{"formula": "monoclinic LiZn₂InSe₄", "sg": "Pc, No. 7", "xc": "DFT (r2SCAN)", "net magnetic moment [μB/atom]": 0.00}
{"formula": "orthorhombic AlVO₄ (aluminum orthovanadate)", "sg": "C222₁, No. 20", "xc": "r2SCAN+U", "net magnetic moment [μB/atom]": 0.00}
{"formula": "trigonal RbLa₃O₄F₂", "sg": "P3̄m1, No. 164", "xc": "hybrid DFT (HSE06)", "formation energy [eV/atom]": -3.46}
{"formula": "Ra2GdBiO6", "sg": "Fm-3m", "case": "compare: elements", "xc": "DFT (LDA)", "volume in LDA [Å³ per atom]": 15.95, "formation energy in LDA [eV per atom]": -2.679, "largest moment on an atom in LDA [μB]": 6.72}
{"formula": "orthorhombic VReB₂", "sg": "Amm2, No. 38", "xc": "DFT (PBE)", "formation energy [eV/atom]": -0.57}
{"formula": "K3BCl6", "sg": "C2/m", "xc": "r2SCAN+rVV10", "volume [Å³/atom]": 28.9}
{"formula": "tetragonal lead(II) tungstate", "xc": "DFT (r2SCAN)", "electronic permittivity by r2SCAN": 4.57, "observed": "electronic permittivity = 4.3 (single crystal, in the basal plane, 293 K, infrared reflectivity oscillator fit)"}
{"formula": "hexagonal CrIr₂Zn", "sg": "P6₃/mmc, No. 194", "case": "ISPIN = 1", "xc": "DFT (r2SCAN)", "density [g/cm³]": 15.55, "cohesive energy [eV/atom]": 4.95, "states at Fermi level [per eV per atom]": 0.57}
{"formula": "orthorhombic Mn₄Fe₂Si₃", "sg": "Amm2, No. 38", "xc": "DFT (r2SCAN)", "formation energy [eV/atom]": -0.32}
{"formula": "monoclinic CsNaV₂O₆", "sg": "C2/c, No. 15", "xc": "DFT (r2SCAN)", "volume [Å³/atom]": 16.7}
{"formula": "orthorhombic TiMnAl", "sg": "Amm2, No. 38", "xc": "DFT (r2SCAN)", "volume [Å³/atom]": 15.2}
{"formula": "rhombohedral Lu₂Fe₁₇", "sg": "R3̄m, No. 166", "xc": "DFT (r2SCAN)", "volume [Å³/atom]": 13.5}
{"formula": "monoclinic Ho₃W₂B₁₀", "sg": "P2/m, No. 10", "xc": "DFT (PBE)", "remark": "4f moments left out", "net magnetic moment [μB/atom]": 0.00}
{"formula": "monoclinic LiNi₂MnO₄", "sg": "C2/c, No. 15", "xc": "r2SCAN+U", "formation energy [eV/atom]": -1.66}
{"formula": "monoclinic NaCoTiO₄", "sg": "P2₁/m, No. 11", "xc": "DFT (r2SCAN)", "volume [Å³/atom]": 11.3}
{"formula": "orthorhombic CaAl₂Se₄", "sg": "Cccm, No. 66", "xc": "DFT (r2SCAN)", "formation energy [eV/atom]": -1.40}